compound; case; functional; remark; change in electrostatic potential discontinuity (vacuum above the slab minus vacuum below it) [V]
monolayer HfS2 on a polar monolayer of CuInP2Se6; √3×√3 on 1×1 cells, rotated by 30°, the polar layer strained to fit, as the polar layer's dipole switches from away from HfS2 to toward it; HSE06-D3(BJ) on r²SCAN+rVV10 geometries; not checked against measurements; 0.711